Computed values

formula  symmetry  theory  electronic density of states near the Fermi level (within about 0.4 eV) [states/eV per atom]
SnCuNi2  Amm2  PBE  0.607